{"compound": "α-cristobalite SiO2(101) with 4.9 single silanols per nm²", "system": "band of the O-H stretch of hydrogen-bonded OH bonded to Si (one mode per cell) at the reacting site after the step Hf-O-H* + HfCl4 → Hf-O-HfCl3* + HCl (earlier: HfCl4 binds at O-H and loses Cl as HCl, then H2O replaces the grafted group's Cl with OH, releasing HCl (three times)), 1.6 nm² cell", "method": "DFT (PBEsol)", "remark": "the product may have lower forms", "average length of the stretching bonds [angstrom]": 0.992}